First-principles data

When an interstitial N2 molecule in amorphous InGaZnO4 (at a site beside a void where it rests at charge 0 as an N2 molecule, with N bonded to no metal, and N bonded to no metal, Fermi level at the conduction band minimum, against N2 gas) is calculated with HISS (remark: a learned potential made the glass; not checked against measurements; without dispersion; one site in one model; includes a lasting rearrangement of the glass), the formation energy at charge 0 is 1.12 eV.